With r²SCAN+rVV10 with HSE06 band edges, we obtain for the point defect V_Ba in Ba5SnTe6 (No. 12) (site 2a at 0 0 0, in the growth that favours it most) (remark: further charges may be stable) a defect formation energy of the +4 charge state for EF at the valence band edge of 0.15 eV, a defect formation energy of the +3 charge state for EF at the valence band edge of 0.57 eV and a defect formation energy of the +2 charge state for EF at the valence band edge of 0.84 eV.
Calculations on the point defect Hf_Nb in Wadsley–Roth Nb9O21(PO4) (No. 82) (site 8g at 0.11 0.22 -0.01, in the growth that favours it most) with r²SCAN with HSE06 band edges (remark: By its imaginary polar vibration the perfect crystal would distort at 0 K, and these numbers are for the undistorted form) yield a defect formation energy of the -1 charge state for EF at the valence band edge of 2.81 eV.
Calculations on the point defect Ni_Mg in akimotoite (MgSiO3) (No. 148) (in the growth that favours it most) with r²SCAN with HSE06 band edges yield a defect formation energy of the 0 charge state for EF at the valence band edge of 0.01 eV.
With r²SCAN with HSE06 band edges, we obtain for a vanadium-on-Zr antisite in CaZrV2O8 (No. 119) (in the growth that favours it most) a defect formation energy of the +1 charge state for EF at the valence band edge of 0.34 eV, a defect formation energy of the 0 charge state for EF at the valence band edge of 2.10 eV and a defect formation energy of the -1 charge state for EF at the valence band edge of 4.53 eV.
Calculations on the point defect Al_Hf in CaBi2HfO6 (No. 146) (in the growth that favours it most) with r²SCAN with HSE06 band edges yield a defect formation energy of the -1 charge state for EF at the valence band edge of 2.32 eV.
Calculations on the point defect W_In in ZnInGaO4 (No. 160) (in the growth that favours it most) with r²SCAN with HSE06 band edges (remark: further charges may be stable) yield a defect formation energy of the +3 charge state for EF at the valence band edge of -6.11 eV, a defect formation energy of the +2 charge state for EF at the valence band edge of -4.04 eV and a defect formation energy of the +1 charge state for EF at the valence band edge of -1.30 eV.
Calculations on interstitial Bi in BiSb3Te6 (R-3m) (in the growth that favours it most) with r²SCAN+rVV10 with HSE06 band edges (remark: further charges may be stable) yield a defect formation energy of the +1 charge state for EF at the valence band edge of 2.20 eV.
Calculations on C on O's site in Pb4O(BO3)(PO4) (P21/c) (site 4e at 0.21 0.72 0.16, in the growth that favours it most) with r²SCAN with HSE06 band edges yield a defect formation energy of the +4 charge state for EF at the valence band edge of -2.24 eV and a defect formation energy of the +3 charge state for EF at the valence band edge of -0.44 eV.
With r²SCAN+rVV10 with HSE06 band edges, we obtain for the point defect O_S in Bi2OS2 (No. 129) (site 2c at 0.25 0.25 0.81, in the growth that favours it most) a defect formation energy of the 0 charge state for EF at the valence band edge of 0.70 eV.
With r²SCAN with HSE06 band edges, we obtain for the point defect La_Ba in BaSb2B2O7 (No. 155) (in the growth that favours it most) (remark: further charges may be stable) a defect formation energy of the +1 charge state for EF at the valence band edge of -0.84 eV.
With r²SCAN with HSE06 band edges, we obtain for the point defect Fe_Si in BaSiN2 (No. 64) (in the growth that favours it most) a defect formation energy of the +2 charge state for EF at the valence band edge of -0.39 eV and a defect formation energy of the +1 charge state for EF at the valence band edge of 0.14 eV.
Calculations on the point defect Cl_O in zircon-type BiVO4 (in the growth that favours it most) with r²SCAN with HSE06 band edges (remark: further charges may be stable) yield a defect formation energy of the +1 charge state for EF at the valence band edge of -0.51 eV.
Calculations on the point defect Si_V in Mg3V2O8 (No. 166) (in the growth that favours it most) with r²SCAN with HSE06 band edges (remark: further charges may be stable) yield a defect formation energy of the 0 charge state for EF at the valence band edge of 2.54 eV and a defect formation energy of the -1 charge state for EF at the valence band edge of 3.91 eV.
Calculations on the point defect Ti_i in Ge (in the growth that favours it most) with r²SCAN with HSE06 band edges yield a defect formation energy of the +3 charge state for EF at the valence band edge of 3.05 eV, a defect formation energy of the +2 charge state for EF at the valence band edge of 2.68 eV and a defect formation energy of the +1 charge state for EF at the valence band edge of 2.80 eV.
With r²SCAN with HSE06 band edges, we obtain for Nb on Hf's site in Hf2N2Se (P63/mmc) (in the growth that favours it most) a defect formation energy of the +1 charge state for EF at the valence band edge of -0.59 eV and a defect formation energy of the 0 charge state for EF at the valence band edge of 0.86 eV.
With r²SCAN with HSE06 band edges, we obtain for interstitial Ta in M-YTaO4 (C2/c) (in the growth that favours it most) (remark: further charges may be stable) a defect formation energy of the +1 charge state for EF at the valence band edge of 0.54 eV.